According to LDA, tetragonal (P42/nmc) HfO2 with Lu on 12.5% of the cation sites and compensating vacancies on 3.12% of the O sites (stress-free, one quasi-random Hf28Lu4O62 cell) (remark: the same calculation in r2SCAN+rVV10 missed its lab check) has a mean static k value at fixed strain of 36.9, a lowest principal low-frequency permittivity at constant strain, electronic plus ionic of 22.8, an ε_2^S (static, ε_1^S ≤ ε_2^S ≤ ε_3^S, principal values) of 38.4 and a highest principal component of the static clamped-strain permittivity of 49.6.